PBE+D3(BJ) run on CdCl2 (space group R-3m), two-dimensional structure, number of layers: 2 finished: E_vac − E_CBM = 4.23 eV
HSE06 hybrid DFT run on MgSiAs2, (11-20) slab, about 10 Å thick, orientation given in the ordered crystal's axes, with antimony in place of the outermost arsenic finished: E_vac − E_CBM = 4.17 eV